Crystal	Symmetry	System	Method	Remark	Result
Zr3Ru2Si4	C2/m	-	PBEsol	-	ΘD (elastic) 480.2 K
Y8As3Te4Se	R-3m	neutral As monovacancy, supercell size: 32 atoms, reference: pure elements	HSE06	doubtful: it includes the strain energy of another functional's geometry	E_f 4.5 eV
In4GaAl3N8	Pm	Sc on the In site (site 2 of 4), substituted fraction x = 1/8	HSE06	-	calculated largest energy gap near the Fermi level 2.372 eV; calculated gap between the highest occupied and lowest unoccupied levels 2.372 eV
Ag9Ga2Sn	P4/mmm	-	r2SCAN	doubtful	DOS within ~0.4 eV of EF 0.330 states/eV per atom